Computed values

- baddeleyite-type HfO2, Li_Hf, charge -1, C1 symmetry: RPBE at r²SCAN's lattice mean separation of the defect's lithium atom from 2 neighbouring oxygen atoms 1.972 Å, length of the defect's O-O bond 1.493 Å